Calculated properties

We ran SevenNet-0 (machine-learned potential) on SrCaZrRuO6 (I-4) (remark: doubtful: the cell and its end members may not have kept one structure) and found that its mixing energy relative to Sr2ZrRuO6 and Ca2ZrRuO6 in the I4/m structure is 1.636 meV per atom.